Formula  Space group  System  Functional  Remark  Formation energy [eV/atom]
rhombohedral LiSbOTe  No. 160  -  SevenNet-l3i5 (machine-learned potential)  -  -0.7
Co10Pt5Ni  Pm  -  DFT-PBEsol  -  0.0
orthorhombic ordered In0.5Ga0.5Se0.25Te0.75  No. 42  -  r2SCAN+rVV10  doubtful: it includes the strain energy of another functional's geometry  -0.3
orthorhombic ordered RbTa0.5Nb0.5O3  No. 25  -  SevenNet-l3i5 (machine-learned potential)  -  -2.5
Mg2SnSe6O  -  sheet  DFT-PBE  -  -0.5
monoclinic AlGaO3  -  -  MACE-MPA-0 (machine-learned potential)  -  -2.6
Ga2Ge2Te5  P-3m1  -  vdW-DF-cx  doubtful: it includes the strain energy of another functional's geometry  -0.2
trigonal ordered AuGaS0.5Se1.5  No. 156  -  RPBE+D3  doubtful: it includes the strain energy of another functional's geometry  -0.1